{"formula": "CsGaS2-mC16", "sg": "C2/c", "xc": "r2SCAN", "enthalpy of formation [eV atom⁻¹]": -1.25}